rhombohedral Al2PSb (R3m), (11-20) facet, 8.3 Å film
functional: DFT-r2SCAN
surface energy γ: 0.6 J m⁻²

hexagonal NRe3 (P-6m2), (11-20) facet, 8.4 Å film
functional: rev-vdW-DF2
remark: doubtful: it includes the strain energy of another functional's geometry
surface energy γ: 4.2 J m⁻²

zinc blende CdTe, (110) facet, 9.1 Å film
functional: SevenNet-l3i5 (machine-learned potential)
surface energy γ: 0.2 J m⁻²

cubic Fe (Fm-3m), (111) facet, 9.8 Å film
functional: DFT-PBE
remark: doubtful: it includes the strain energy of another functional's geometry
surface energy γ: 3.0 J m⁻²
experiment: Fe (phase not stated): mean surface energy 2 J/m² (at elevated temperature)